DD-PBE0 on HSE06 geometries run on GaN, N self-interstitial (N(i)), charge +2, spin 1/2, about C1 symmetry, nucleus: Ga with 4 N at 1.88 to 2.05 Å, 2.7 Å from the atom with the most spin (remark: the isotropic part lacks core polarization) finished: isotropic hf interaction constant a of ⁶⁹Ga = 67.2 MHz, axial hyperfine coupling constant b of ⁶⁹Ga (with A∥ = a + 2b) = 20.6 MHz
DD-PBE0 on HSE06 geometries run on monoclinic Ga2O3, Ga-site Fe (Fe(Ga)), charge 0, spin 5/2, on the Ga site with 6 O at a mean 2.00 Å, about Cs symmetry, nucleus: Ga with 6 O at 1.94 to 2.07 Å, 3.05 Å from the atom with the most spin, mean of 2 alike (remark: the isotropic part lacks core polarization) finished: isotropic hf interaction constant a of ⁶⁹Ga = 3.48 MHz, axial hyperfine coupling constant b of ⁶⁹Ga (with A∥ = a + 2b) = 0.71 MHz
HSE06 run on InGaZnO4 in P2/m, F on O's site next to interstitial F, Ga and Zn ordered in rows, charge +1, spin 1/2, on the O site with 2 Ga and 2 Zn at a mean 1.99 Å, about C1 symmetry, nucleus: Ga with 4 O at 1.81 to 1.86 Å, 1.81 Å from the atom with the most spin (remark: the isotropic part lacks core polarization) finished: isotropic hf interaction constant a of ⁶⁹Ga = -63.5 MHz, axial hyperfine coupling constant b of ⁶⁹Ga (with A∥ = a + 2b) = -0.93 MHz
HSE06 run on GaP, H at an interstitial site (H(i)), charge 0, spin 1/2, about C3v symmetry, nucleus: Ga with 4 P at 2.36 Å, 3.87 Å from the atom with the most spin, mean of 3 alike (remark: this charge is never the stable one; the isotropic part lacks core polarization) finished: isotropic hf interaction constant a of ⁶⁹Ga = 60.5 MHz, axial hyperfine coupling constant b of ⁶⁹Ga (with A∥ = a + 2b) = 3.52 MHz
HSE06 run on zinc-blende GaAs in F-43m, interstitial As, charge 0, spin 1/2, about Cs symmetry, nucleus: Ga with 4 As at 2.35 to 2.50 Å, 2.35 Å from the atom with the most spin (remark: the isotropic part lacks core polarization) finished: isotropic hf interaction constant a of ⁶⁹Ga = -48.7 MHz, axial hyperfine coupling constant b of ⁶⁹Ga (with A∥ = a + 2b) = -1.82 MHz